DFT results

amorphous WO$_3$, OH coverage 4.1 nm⁻² (native WOx model), reaction Mo(C6H6)2 → Mo(C6H6)* + C6H6, 1.46 nm² cell, gas at 10 Pa
functional: transition-state theory on HSE06-D3(BJ)//r2SCAN+rVV10
remark: r2SCAN+rVV10 missed its lab check on sticking probabilities; a lower path may exist; a structure isn't fully relaxed; an electron probably moves on adsorption; an upper limit; from a constrained structure, not a true saddle; its electronic state is in doubt; may be too low, as electrons probably enter the slab's coarsely sampled conduction band; one patch of a glass that a learned potential made; the adsorbed molecule is an ion; with estimated vibrations
log10 of the site-normalised net rate (s⁻¹) at 150 °C, parallel reactions not considered: -4.6
log10 of the site-normalised net rate (s⁻¹) at 250 °C, parallel reactions not considered: -1.8
log10 of the site-normalised net rate (s⁻¹) at 350 °C, parallel reactions not considered: -1.3
log10 of the site-normalised net rate (s⁻¹) at 450 °C, parallel reactions not considered: -1.1

amorphous HfO2 with 6.7 OH per nm², inhibitor layer of 3-hexyne (bound by hexyne + H* → C6H11*), 1.19 nm² cell
functional: r2SCAN+rVV10
remark: this method missed its lab check on layers' densities and losses; one patch of a glass that a learned potential made; this layer may not form
reaction energy per additional molecule on increasing the coverage from 0 to 0.8 nm⁻²: -1.91 eV
reaction energy per additional molecule on increasing the coverage from 0.8 to 1.7 nm⁻²: -1.84 eV
reaction energy per additional molecule on increasing the coverage from 1.7 to 2.5 nm⁻²: -1.69 eV
reaction energy per additional molecule on increasing the coverage from 2.5 to 3.3 nm⁻²: -1.25 eV

a-In-Ga-O (cation ratio In:Ga = 3:1), In atom (bonded to 4 O; to 6 O without the defect; 2.39 Å from the defect) at an O vacancy (charge +2; the missing O was bonded to 3 In and 1 Ga; nearest metals In at 2.4 Å, In at 2.4 Å, In at 2.7 Å, Ga at 3.0 Å and Ga at 3.5 Å)
functional: HSE06 on r2SCAN geometries
remark: such values missed their lab check, which had only other elements; a learned potential made the glass; includes a lasting rearrangement of the glass; the sign means little, as η is near 1
indium-115 quadrupolar coupling C_Q: -341 MHz

Zn adatom on suspended single-layer 1H-MoS$_2$ with a single Re_Mo substitution
functional: rev-vdW-DF2 on r2SCAN+rVV10 geometries
remark: the same calculation in r2SCAN+rVV10 missed its lab check
−ΔE$_{ads}$ at the most stable site, relative to the free atom: 0.15 eV
transition-state energy for penetration relative to the free atom: 4.42 eV
energy at the most stable site relative to an adatom on the pristine sheet: 0.01 eV
saddle-point energy for permeation through the sheet, relative to an adatom on the pristine sheet: 4.57 eV

TaN [Fm-3m, No. 225], in tension along [100], other stresses relaxed
functional: DFT (PBEsol)
remark: in r2SCAN the structure is unstable, or nearly so, even before it's strained
tensile stress (true) at 1% extension: 7.04 GPa
tensile stress (true) at 2.5% extension: 15.3 GPa
tensile stress (true) at 5% extension: 23.5 GPa
tensile stress (true) at 7.5% extension: 26.7 GPa
tensile stress (true) at 10% extension: 28.6 GPa
tensile stress (true) at 12.5% extension: 29.1 GPa

the gas-phase dissociative electron attachment e⁻ + IrF(CO)3 → IrF(CO)2⁻ + CO
functional: PBE0-D3(BJ)//ωB97X-D3(BJ)
remark: not checked against measurements
thermochemical threshold at 0 K: -0.37 eV

low-density a-InGaZnO$_4$ (ρ = 5.24 g/cm³), O atom (neighbours Ga at 1.86 Å (which has 4 O), Ga at 2.02 Å (5 O), In at 2.24 Å (6 O), In at 2.37 Å (5 O); 3.37 Å from the defect) at an O vacancy (charge 0; the missing O was bonded to 2 Ga and 1 Zn; nearest metals Zn at 1.5 Å, Ga at 1.5 Å, Ga at 2.6 Å, In at 3.3 Å and In at 3.8 Å)
functional: LAK on r2SCAN geometries
remark: such values missed their lab check; a learned potential made the glass; includes a lasting rearrangement of the glass
oxygen-17 quadrupolar coupling C_Q: -2.36 MHz
electric field gradient asymmetry parameter: 0.66

WF6 adsorbed on hydroxylated β-Ga2O3(010), with 5.8 terminal OH and 5.8 bridging OH per nm², coverage 0.73 per nm², intact
functional: HSE06-D3//r2SCAN+rVV10
remark: not checked against measurements; at best metastable, as a reacted form is lower in r2SCAN+rVV10; a bond of the surface opens
binding energy to the surface (negative if bound): -1.09 eV